Calculated properties

We ran transition-state theory on optB88-vdW//r2SCAN+rVV10 on the reaction HfCl4 → HfCl3* + Cl* at a full inhibitor layer of pinacolborane (bound by HBpin + H* → BC6H12O2* + H2; 3.3 per nm²), less one molecule per cell, on amorphous HfO2 with 6.7×10¹⁴ OH/cm² (1.19 nm² cell, gas at 10 Pa) (remark: not checked against measurements; from a constrained structure, not a true saddle; one patch of a glass that a learned potential made; the product can fall back, so it assumes a further step that takes 1 s; the top may be a constrained point on the way into the layer; with estimated vibrations) and found that its log₁₀ of the net reaction rate per surface site (s⁻¹) at 150 °C, side reactions ignored is -0.6, its log₁₀ of the net reaction rate per surface site (s⁻¹) at 250 °C, side reactions ignored is -3.1 and its log₁₀ of the net reaction rate per surface site (s⁻¹) at 350 °C, side reactions ignored is -4.7.